Calculated properties

According to PBEsol ΔSCF on r²SCAN+rVV10 geometries, an O atom (bonded to C, and to In of the surface; accepting an H bond from O) of intact adsorbed acetylacetone (enol) on pristine InP (110) facet (coverage 0.68 per nm²) (remark: not checked against measurements; less sure, as electrons probably drifted into a level that the hole pulls down) has an O 1s core-electron binding energy (CEBE) shift referenced to O attached to C in an isolated Hacac molecule of -0.09 eV.

According to HSE06 ΔSCF on r²SCAN geometries, lead on the aluminum site in alpha-Al2O3 (#167) (charge +1, atom: O with 3 Al at 1.84 to 2.00 Å and 1 Pb at 2.03 Å, 2.0 Å from the defect) (remark: such values missed their lab check) has an O 1s core-level shift relative to the perfect crystal of 0.77 eV.

At the PBEsol ΔSCF on HSE06 geometries level, an O atom (bonded to 2 Si at 1.61 to 1.69 Å with an angle of 134°; 3.5 Å from the defect's centre; 0.9 Å into the amorphous SiO2 from the Si/SiO2 interface at the channel's lower face) at a Si dangling bond (backed by three Si) (charge -1; 0.4 Å into the Si from the Si/SiO2 interface at the channel's lower face) in a stack of La-doped HfO2/SiO2 on Si(001) (remark: atoms' shifts narrowly missed their lab check; one small model of the interface) shows an O 1s BE shift vs. the same atom without the defect of -0.41 eV, an initial-state part of the defect-induced O 1s BE shift (same atom, with vs. without the defect) of -0.38 eV and a final-state (screening) contribution to the O 1s binding energy shift relative to the same atom in the defect-free structure of -0.03 eV.

According to HSE06 ΔSCF on r²SCAN geometries, arsenic on the silicon site neighboring fluorine on the oxygen site in quartz (SiO2) (#154) (charge 0, atom: O with 1 Si at 1.63 Å and 1 As at 1.79 Å, 1.7 Å from the defect) (remark: such values missed their lab check) has an O 1s core-level shift relative to the perfect crystal of -0.76 eV.